| crystal | space group | system | method | remark | result |
|---|---|---|---|---|---|
| single Pd_Sc defect 2.6 Å beneath the Sc-terminated ScSi(010) surface | - | axes c < a < b | rev-vdW-DF2 | this method missed its lab check on pure metals | Pd_Sc defect formation energy with chemical potentials from solid Pd and solid Sc 1.53 eV; E_segr from a like site at 4.8 Å depth to this site (negative if exothermic) 0.04 eV |
| osmium monosilicide | #221 | suspended 0.48 nm diameter [110]-oriented nanowire, 6 atoms per repeat, as Os3Si3 | RPBE on rescaled r2SCAN geometries | this method missed its lab check on elements' work functions; partly reconstructed from the ideal cut; counted from a Fermi level inside its gap | work function 4.43 eV |
| amorphous InGaZnO4 (cooled at 3 K/ps) | - | In atom (neighbours O at 2.03, 2.10, 2.12 and 2.12 Å; nearest metal Zn at 3.00 Å; 2.5 Å from the defect) at an O vacancy with one H 4.1 Å away (charge 0; as H on metal; the missing O was bonded to 1 In, 1 Ga and 1 Zn; the metals nearest to the vacant site are In at 2.2 Å, Zn at 2.3 Å, In at 2.5 Å, Zn at 2.5 Å and Zn at 3.2 Å) | r²SCAN | not checked against measurements; a learned potential made the glass; the structure isn't a minimum in HSE06; it may ionize in a larger cell; this method's Ga and In couplings were 30 to 70% too small in two measured radicals; the isotropic part lacks core polarization; this form is never the stable one in HSE06 | A_iso(¹¹⁵In) 682 MHz; smallest-magnitude principal value of the ¹¹⁵In hyperfine tensor 673 MHz; intermediate-magnitude principal value of the ¹¹⁵In hyperfine tensor 675 MHz; ¹¹⁵In hyperfine interaction along the principal axis of strongest coupling 700 MHz |
| clean (2×2)-reconstructed InN(0001) with indium adatoms | - | reaction HCl(g) → Cl* + H* (dissociative adsorption; Cl goes to the In adatom and H to the In rest atom) at an adatom and the nearest rest atom (bare In and bare In), 1.30 nm² cell | transition-state theory on r2SCAN+rVV10 | this method missed its lab check on barriers; a barrierless path may exist; the path was followed in a higher electronic state | base-10 logarithm of the per-site rate (s⁻¹, per free site) of barrier crossing from the gas at 1 Torr and 400 °C 3.7; base-10 logarithm of the per-site rate (s⁻¹, per free site) of barrier crossing from the gas at 1 Torr and 550 °C 3.6; base-10 logarithm of the per-site rate (s⁻¹, per free site) of barrier crossing from the gas at 1 Torr and 700 °C 3.6 |
| non-crystalline In2O3 | - | O atom (bonded to 4 In; to 3 In without the defect; 3.82 Å from the defect) at interstitial H (charge -1; as a hydroxyl; nearest metals In at 2.5 Å, In at 2.6 Å, In at 2.8 Å, In at 2.9 Å and In at 3.3 Å) | LAK on r2SCAN geometries | such values missed their lab check; a learned potential made the glass; it may ionize in a larger cell; metals trap two of the electrons, and in HSE06 such forms are almost never as stable as charge +1 | C_Q(¹⁷O) 2.68 MHz |
| gaseous MnCp(CO)(PH3) | - | name: carbonyl(cyclopentadienyl)(phosphine)manganese | r2SCAN-D4//ωB97X-D3(BJ) | a ground state's spin is unsure | E_el(quintet) − E_el(triplet) 0.81 eV |
| carbon | #227 | cobalt impurity on a carbon site at a pure-edge Lomer dislocation, Burgers vector 1/2⟨110⟩, line along ⟨110⟩, glide plane (001), core structure: 5/7 ring, one defect per 10.1 Å of line | r²SCAN | this method missed its lab check in Si; the crystal between the cell's cores is strongly sheared | E_b to the dislocation (E_b > 0 attractive), E_F − E_VBM = 0.05 eV 3.45 eV; E_b to the dislocation (E_b > 0 attractive), E_F − E_VBM = 3.5 eV 5.79 eV |
| the gas-phase oxidative addition CoCl2 + CH3OH → CoH(CH3O)Cl2 | - | - | PBE0-D3(BJ)//ωB97X-D3(BJ) | the same calculation in ωB97M-V missed its lab check on activation energies | doublet TS enthalpy relative to isolated reactants (T = 298 K) 245.9 kJ mol⁻¹ |
| the reactant complex of the gas-phase protolysis Al(C2H5)3 + CH3CH2OH → Al(CH3CH2O)(C2H5)2 + C2H6 | - | singlet | ωB97X-D3(BJ) | - | ΔS(298 K, 1 bar) relative to separated reactants -172.6 J/(mol K); Hirshfeld fragment charge (first reactant) -0.29 e |
| amorphous Si3N4 with surface concentrations [F] = 4.3 nm⁻² and [NH] = 4.3 nm⁻² | - | etch step (*N)3SiF + CH3F(g) → (*N)2SiF2 + *N(CH3) (CH3F breaking the Si-N back bond), at the Si that starts bonded to F at 1.58, N at 1.73, N at 1.77 and N at 1.80 Å, whose 1.80 Å bond breaks, 1.16 nm² cell | RPBE//r2SCAN+rVV10 | r2SCAN+rVV10 missed its lab check on barriers; a lower path may exist; a structure isn't fully relaxed; its edge-sharing tetrahedra may be unusually reactive; one patch of a glass that a learned potential made; one site of one small amorphous model; the surface is metastable, as it has a lower form | ΔE‡ relative to the adsorbed reactants 2.44 eV; relative TS energy (separated reactants = 0) 2.42 eV; reverse barrier 2.63 eV; overall energy barrier (largest rise from any state to a later one) 2.44 eV |
| α-AlF3(01-12) with one added AlF3 unit | - | added Al atom (originally bonded to 5 F) carrying 2 CH3COO (the surface has 2 F fewer), 1.92 nm² cell | r2SCAN+rVV10 | - | Bader net atomic charge (NAC) of Al 2.64 e; total Bader charge of the ligands -1.68 e; displacement of the Al atom toward the vacuum 0.56 Å; shortest surface bond of the Al atom 1.82 Å; number of surface bonds retained by the Al atom 2 |
| fluorinated wurtzite ZnO(10-10), with 11.9 F per nm² | - | N atom (bonded to 2 C and Si) of intact adsorbed SiMe2(NMe2)2, coverage 0.75 per nm² | HSE06 ΔSCF on r2SCAN+rVV10 geometries | its lab check passed, but had no case like this; the surface is metastable, as it has a lower form; a bond of the surface opens | BE(N 1s) relative to E_vac of the surface prior to adsorption (single-line experimental calibration) 405.32 eV |
| non-polar Pbcn phase of HfO2 with 6.25% of the cations replaced by Al and 3.12% by Mo | - | stress-free, one quasi-random Hf29Al2MoO64 cell | r2SCAN+rVV10 | - | effective coordination number of Al 5.9; average bond length of Al 1.955 Å; effective coordination number of Hf 5.8; average bond length of Hf 2.077 Å; effective coordination number of Mo 5.5; average bond length of Mo 1.899 Å |
| Li-Si codoped zincblende GaN with 8.33% and 16.7% of the cations replaced, respectively | - | stress-free, one quasi-random Ga36Si8Li4N48 cell | PBEsol | not checked against measurements | energy above the wurtzite phase 49.7 meV per formula unit |
| α-cristobalite SiO2(101) with 4.9 single silanols per nm² | - | Mn atom (in HMnO; bonded to O, and to 2 O of the surface) of the adsorbed product of the step O-Mn(EtCp)* + H2O → O-Mn(OH)* + EtCpH (earlier: Mn(EtCp)2 binds at O-H and loses EtCp as EtCpH), coverage 0.61 per nm² | r2SCAN ΔSCF on r2SCAN+rVV10 geometries | its lab check passed, but had no case like this; its calibration, in a metal, may not carry over; the product may have lower forms; less sure, as electrons probably drifted into a level that the hole pulls down; about the mean of a spin-split line; less sure for a transition metal in a compound | BE(Mn 2p3/2) relative to E_vac of the surface prior to adsorption (single-line experimental calibration) 647.93 eV |
| amorphous In-Ga-Zn oxide (In:Ga:Zn = 2:1:2) | - | O atom (bonded to 1 In and 3 Zn; 3.30 Å from the defect) at interstitial H (charge -1; as a hydroxyl; nearest metals Zn at 2.6 Å, In at 2.6 Å, In at 2.9 Å, In at 2.9 Å and In at 3.0 Å) | r²SCAN | such values missed their lab check; a learned potential made the glass; it may ionize in a larger cell; metals trap two of the electrons, and in HSE06 such forms are almost never as stable as charge +1 | C_Q(¹⁷O) 1.49 MHz; quadrupolar asymmetry 0.18 |
| amorphous InGaZnO_x (In/Ga/Zn molar ratio 10/1/1) | - | O atom (bonded to 3 In and 1 Ga; 3.46 Å from the defect) at an O vacancy holding two H (charge 0; as two H on metals; the missing O was bonded to 2 Ga and 1 Zn; nearest metals Ga at 1.6 Å, Ga at 2.1 Å, Zn at 2.1 Å, Ga at 3.2 Å and In at 3.5 Å) | LAK on r2SCAN geometries | such values missed their lab check; a learned potential made the glass; includes a lasting rearrangement of the glass | C_Q(¹⁷O) 3.35 MHz |
| zircon-type hafnium silicate | - | substitutional Sb impurity at the Hf site, charge -2, spin 1/2, about D2d symmetry, nucleus: Si with 4 O at 1.61 to 1.65 Å, 3.03 Å from the atom with the most spin, mean of 2 alike | HSE06 | this charge is never the stable one; the isotropic part lacks core polarization | eigenvalue of A(²⁹Si) closest to zero 3.98 MHz; middle principal silicon-29 HFC value by magnitude 4.43 MHz; ²⁹Si A-tensor eigenvalue of greatest magnitude 4.57 MHz |
| otherwise H-terminated Si(110) | - | band of the rock of BH2 bonded to Ge (mixed with the bend of SiH bonded to Ge and two Si; one mode per cell) at the reacting site after the step BH3(g) → BH2* + H* (at two bonded surface atoms (bare Ge and bare Ge)), 1.3 nm² cell | r2SCAN+rVV10 | the product may have lower forms | harm. freq. 635 cm^-1; harmonic wavenumber ν̃ of the deuterated analogue (D instead of H) 490 cm^-1 |
| p(2×1)-O/W(110) (0.5 ML, threefold hollow) | - | Mo atom (in C5MoO5; bonded to 5 C, and to O of the surface) of reacted Mo(CO)6 (split into C5MoO5 (on O) and CO (on W)), coverage 0.88 per nm² | PBEsol ΔSCF on r2SCAN+rVV10 geometries | not checked against measurements; other products may be lower; less sure for a transition metal in a compound | Mo 3d5/2 core-level shift vs. Mo bonded to 6 C in gaseous molybdenum hexacarbonyl (adsorbate-free surface work function added) -1.61 eV |
| tungsten disilicide | #139 | Ir(i) migration | PBEsol on r2SCAN geometries | not checked against measurements | migration barrier within the (001) plane 3.54 eV; upper bound on the migration barrier for three-dimensional diffusion 3.91 eV |
| near-interface V_N–O defect in the SiO2/GaN(1-100) stack | - | 0.5 Å into the GaN from interface 1 | r²SCAN | one site in one model; the defect moves or rebonds away from this site; includes a wider rearrangement of the stack; not checked against measurements | binding energy (BE) relative to gas-phase atomic O (E_F − E_VBM = 0 in GaN, positive means bound) 5.42 eV |
| AuSn(0001) surface | #194 | NiAs-type structure, 16.8 Å slab, relaxed in the 1×1 cell, cut between atomic planes 1.40 Å apart, with Sn outermost on one side and Au on the other, on the side cut with Sn outermost, for the outermost Sn atom | r²SCAN | the clean faces are a reconstruction, which may need heat to form | z − z_bulk (z along the outward surface normal) -0.08 Å; magnitude of the lateral shift from the unrelaxed bulk position 0.00 Å; Bader effective charge Q 0.60 e; nearest Sn–Au separation 2.804 Å |
| Pd monomer on Hf(0001) | - | - | r2SCAN+rVV10 | this method missed its lab check on metal adatoms; the slab's magnetism may be an artefact | atomic adsorption energy with respect to the isolated atom (negative means binding) -5.518 eV |